Computed values

Sc2Mn3Co in C2/m was studied in DFT (r2SCAN), where its B0 equals 84 GPa.
Co₃AsO₆ in R3 was studied in r²SCAN+U, where its magnetic moment per atom equals 0.00 μB per atom.
Rb₂K₂ZrPo₄ in P4̄ was studied in DFT (r2SCAN), where its magnetic moment per atom equals 0.00 μB per atom.
Al₃BC₃(213̄0) in P6₃/mmc was studied in DFT (r2SCAN), where its surface energy σ equals 1.94 J m-2.
ordered PdSe₀.₅S₀.₅ in I4/mmm was studied in r²SCAN+rVV10, where its enthalpy of formation equals -0.29 eV/atom.
LaGa2P3 in I-4m2 was studied in r²SCAN+rVV10, where its magnetic moment per atom equals 0.00 μB per atom.
Within DFT (r2SCAN), Fe₂SiO₅ in I4₁/amd is found to have a volume of 11.2 Å³ per atom.
Within r²SCAN+rVV10, TaWS₅ in P2₁/m (spin polarisation off) is found to have a volumetric mass density of 6.45 g/cm3, a cohesive energy Ec of 5.50 eV/atom and a total DOS at the Fermi energy of 0.03 per eV per atom.
CaAl₂TaS₆ in P1̄ was studied in DFT (r2SCAN), where its maximum on-site magnetic moment equals 0.36 μ_B, its Js equals 0.00 T, its magnitude of the spin polarization at the Fermi level equals 0.00 % and its energetic preference for ferromagnetism over the lowest-lying alternative ordering equals -6 meV per magnetic atom.
MgPdV₂O₆ in C2/m was studied in r²SCAN+U, where its volume equals 12.9 Å³ per atom.
LiBC₇ in Pnma was studied in DFT (r2SCAN), where its volumetric mass density equals 2.06 g/cm3, its E_compound − E_competing phases equals 66 meV/atom and its cohesive energy Ec equals 6.87 eV/atom.
Within DFT (r2SCAN), lithium metathiogermanate (Li₂GeS₃) in Cmc2₁ is found to have a shear modulus G of 18 GPa and an elastic modulus (E) of 46 GPa.
Within DFT (r2SCAN), La₃Si₃Sb in Immm is found to have a theoretical bandgap energy of 0.00 eV.
ordered AgTe₀.₅S₁.₅ in Cc was studied in DD-r²SCANH with spin-orbit coupling, where its theoretical bandgap energy equals 1.94 eV.
VMnC in Pmn21 was studied in DFT (r2SCAN), where its maximum on-site magnetic moment equals 2.06 μ_B, its Js equals 0.00 T, its magnitude of the spin polarization at the Fermi level equals 0.00 % and its energetic preference for ferromagnetism over the lowest-lying alternative ordering equals -15.7 meV per magnetic atom.
Ti₃Tc₂Os₂Sb₂ in R3̄m was studied in DFT (r2SCAN), where its magnetic moment per atom equals 0.00 μB per atom.
Na₂Cd₂OTe₂ in C2/m was studied in DFT (r2SCAN), where its volume equals 25.6 Å³ per atom.
W₂Be₂C₃ in P6₃/mmc was studied in DFT (r2SCAN), where its volumetric mass density equals 11.35 g/cm3, its E_compound − E_competing phases equals 177 meV/atom, its cohesive energy Ec equals 6.67 eV/atom and its total DOS at the Fermi energy equals 0.17 per eV per atom.
GaSnSbSe₅ in P6₃mc was studied in r²SCAN+rVV10, where its volume equals 26.0 Å³ per atom.
Within DFT-PBEsol, Fe3As in P63/mmc is found to have an enthalpy of formation of 0.00 eV/atom.
Within r²SCAN+rVV10, NbCo2CdP3 in P21/m is found to have an enthalpy of formation of -0.55 eV/atom.
La₄Zn₅P in Cmcm was studied in DFT (r2SCAN) (remark: the magnetic order is undecided), where its maximum on-site magnetic moment equals 0.22 μ_B, its Js equals 0.06 T and its magnitude of the spin polarization at the Fermi level equals 15 %.
NbCo2 in I4/mmm (double counting: fixed, bands: r2scan, kelvin: 600) was studied in r²SCAN+DMFT at 600 K with a fixed double counting, where its magnetic-ion character at the poorer band edge in DMFT, set to 0 if gapless or if a wide band determines the gap equals 0.00 %.
BaCaB₄C₄(001) in P4/mbm was studied in DFT (r2SCAN), where its WF equals 1.95 eV.